- MgZn3Ga2P2N8 (P1): HSE06 hybrid DFT density ρ 5.172 g/cm³, avg. NN distance rNN 1.776 angstrom, cell length a 5.093 angstrom, cell parameter along the b axis 5.530 angstrom, cell length c 6.086 angstrom, average distance between Mg and its 4 nearest neighbours 2.048 angstrom
- stannite Ag2CdSnS4, Bi(S), 1 out of 16: DFT-LDA (remark: doubtful) total magnetization of the cell 0.409 μ_B, largest atomic spin magnetic moment 0.094 μ_B
- Y2ScGaN4 (C2/m), neutral Y-on-Sc antisite, 32-atom cell, from the pure elements: DFT-LDA (remark: doubtful: it includes the strain energy of another functional's geometry) defect formation energy 0.33 eV
- LuAu4 (I4/m): WC near-Fermi-level density of states (DOS, window half-width ≈ 0.2 eV) 0.270 states/eV per atom
- Pt3Cu (P4/mmm), (110)-oriented surface, 5.8 Å thick: r²SCAN+SOC near-Fermi-level density of states (DOS, window half-width ≈ 0.2 eV) 1.222 states/eV per atom
- Mg2Zn5S7 (R3m), Li(Mg) (site 2 of 2), 1 out of 6: rev-vdW-DF2 computed widest DOS gap near the Fermi level EF 2.178 eV, computed energy of the lowest unoccupied state relative to the highest occupied state 0.000 eV
- Ba2In2O5 (Pmm2), neutral v(O) (site 2 of 4), 36-atom cell, chemical potentials of the pure elements: r2SCAN meta-GGA defect formation energy 3.69 eV
- TiNb2Sn (P42/mmc), neutral v(Ti), 32-atom supercell: r2SCAN meta-GGA mean radial displacement of the defect's first coordination shell (positive outward) 0.012 angstrom, displacement d_max of the most displaced host atom 0.158 angstrom
- MgHfSb (P4/nmm), (001)-oriented surface, 22.0 Å thick: DFT (PBEsol) near-Fermi-level density of states (DOS, window half-width ≈ 0.2 eV) 0.301 states/eV per atom
- Ti2Mo2Ru (I4/mmm), (110)-oriented surface, 4.4 Å thick: HSE06 hybrid DFT (remark: doubtful: it includes the strain energy of another functional's geometry) surface energy σ 2.79 J/m2
- θ-Al2O3, Re(Al) (4-fold site), 1 out of 12: HSE06 hybrid DFT computed widest DOS gap near the Fermi level EF 2.924 eV, computed energy of the lowest unoccupied state relative to the highest occupied state 2.924 eV, total magnetization of the cell 2 μ_B [measured: undoped Al2O3 (θ, C2/m): band gap 7.4 eV]
- GeCu2O4 (Fddd), Mo(Ge), 1 out of 4: BEEF-vdW (remark: doubtful: it includes the strain energy of another functional's geometry) substitution energy -1.81 eV
- 2H-NbS2, Br(S), doped with 25% bromine: DFT-LDA near-Fermi-level density of states (DOS, window half-width ≈ 0.4 eV) 0.445 states/eV per atom
- TaPt5, (110) film, about 14 Å thick ({311} on the underlying cubic axes), with Ni for the outermost Pt: HSE06 hybrid DFT near-Fermi-level density of states (DOS, window half-width ≈ 0.2 eV) 0.444 states/eV per atom
- MgYPdAg (F-43m): rVV10 (remark: doubtful: it includes the strain energy of another functional's geometry) ΔEf -0.55 eV atom⁻¹
- MoSi2-type Cr2Al, Si(Cr), 1 out of 18: SCAN+rVV10 (remark: doubtful: it includes the strain energy of another functional's geometry) substitution energy 0.22 eV